Calculated properties

β-arsenic(III) telluride, silver substituting for arsenic, 1 in 14 / r²SCAN+D3(BJ) / substitution energy: 0.2 eV
monoclinic W2Ni5Pt in C2, no. 5, middle pair / r2SCAN / density of states within about 0.4 eV of the Fermi level: 0.507 states/eV per atom / interaction energy of the pair (negative for attraction): -0.310 eV
tetragonal Sr2Pd4SnSb3 in P-4m2, no. 115 / r²SCAN-L / density of states within about 0.4 eV of the Fermi level: 0.485 states/eV per atom
tetragonal Cu2HgSiS4 in I-42m, no. 121 / r²SCANh / calculated band gap: 1.4 eV
rhombohedral SnGe6Si in R3, no. 146, neutral germanium on the tin site, 32-atom cell, from the pure elements / MS-B86bl (remark: doubtful: it includes the strain energy of another functional's geometry) / formation energy: -0.1 eV
rhombohedral CdCoC2O6 in R-3, no. 148 / LDA / largest spin moment on one atom: 2.516 μB
trigonal TaNbW4 in P-3m1, no. 164, (10-10) slab, 11.7 Å film / r2SCAN (remark: doubtful) / density of states within about 0.2 eV of the Fermi level: 0.649 states/eV per atom
tetragonal Zr3In2Al in P4/mmm, no. 123, thallium substituting for aluminum, 1 in 4 / WC / density of states within about 0.4 eV of the Fermi level: 0.702 states/eV per atom
Ru4Rh3Ni in P-6m2, (11-20) surface, 4.0 Å film / r2SCAN / work function: 4.4 eV
tetragonal La5Ag4Cu in P4/mmm, no. 123, (101) slab, 10.8 Å film / MACE-MPA-0 (machine-learned potential) / surface energy: 0.8 J/m²
triclinic Ga3BAs4 in P1, no. 1, tellurium substituting for boron, 1 in 4 / r2SCAN / substitution energy: 1.1 eV
TiAuAl, (11-20)-cut slab, about 9 Å thick, with Ga for the outermost Al / HSE06 / calculated band gap: 0.0 eV